Calculated properties

[scalar-relativistic LDA] an isolated pair of neutral Mg and Zr atoms, lowest electronic state found, classical scattering by the repulsive part of the potential, by centre-of-mass energy (remark: not checked against measurements): momentum-transfer cross section (at 100 eV) = 3.67 Å², momentum-transfer cross section (at 300 eV) = 2.02 Å², momentum-transfer cross section (at 1000 eV) = 0.987 Å², momentum-transfer cross section (at 3000 eV) = 0.460 Å²
[scalar-relativistic ωB97M-V] free pair of neutral silicon and yttrium atoms, energy: CM frame, scattering: classical, potential: repulsive part, state: lowest found (remark: not checked against measurements): momentum-transfer cross section (at 100 eV) = 3.94 Å², momentum-transfer cross section (at 300 eV) = 2.27 Å², momentum-transfer cross section (at 1000 eV) = 1.08 Å², momentum-transfer cross section (at 3000 eV) = 0.506 Å²
[scalar-relativistic PBE0] free pair of neutral lithium and iron atoms, energy: CM frame, scattering: classical, potential: repulsive part, state: lowest found (remark: not checked against measurements): momentum-transfer cross section (at 100 eV) = 1.45 Å², momentum-transfer cross section (at 300 eV) = 0.729 Å², momentum-transfer cross section (at 1000 eV) = 0.298 Å², momentum-transfer cross section (at 3000 eV) = 0.113 Å²
[scalar-relativistic Hartree-Fock] free pair of neutral nickel and bromine atoms, energy: CM frame, scattering: classical, potential: repulsive part, state: lowest found (remark: not checked against measurements): momentum-transfer cross section (at 100 eV) = 3.72 Å², momentum-transfer cross section (at 300 eV) = 2.34 Å², momentum-transfer cross section (at 1000 eV) = 1.30 Å², momentum-transfer cross section (at 3000 eV) = 0.662 Å²
[scalar-relativistic PBE0] an isolated pair of neutral S and La atoms, lowest electronic state found, classical scattering by the repulsive part of the potential, by centre-of-mass energy (remark: not checked against measurements): momentum-transfer cross section (at 100 eV) = 4.63 Å², momentum-transfer cross section (at 300 eV) = 2.77 Å², momentum-transfer cross section (at 1000 eV) = 1.36 Å², momentum-transfer cross section (at 3000 eV) = 0.656 Å²
[scalar-relativistic LDA] free pair of neutral titanium and molybdenum atoms, energy: CM frame, scattering: classical, potential: repulsive part, state: lowest found (remark: not checked against measurements): momentum-transfer cross section (at 100 eV) = 3.55 Å², momentum-transfer cross section (at 300 eV) = 2.34 Å², momentum-transfer cross section (at 1000 eV) = 1.32 Å², momentum-transfer cross section (at 3000 eV) = 0.664 Å²
[scalar-relativistic r2SCAN] free pair of neutral fluorine and zirconium atoms, energy: CM frame, scattering: classical, potential: repulsive part, state: lowest found (remark: not checked against measurements): momentum-transfer cross section (at 100 eV) = 2.70 Å², momentum-transfer cross section (at 300 eV) = 1.66 Å², momentum-transfer cross section (at 1000 eV) = 0.841 Å², momentum-transfer cross section (at 3000 eV) = 0.379 Å²
[scalar-relativistic MP2] an isolated pair of neutral V and Re atoms, lowest electronic state found, classical scattering by the repulsive part of the potential, by centre-of-mass energy (remark: not checked against measurements; far from CCSD(T), as second order isn't enough): momentum-transfer cross section (at 100 eV) = 3.76 Å², momentum-transfer cross section (at 300 eV) = 2.56 Å², momentum-transfer cross section (at 1000 eV) = 1.50 Å², momentum-transfer cross section (at 3000 eV) = 0.820 Å²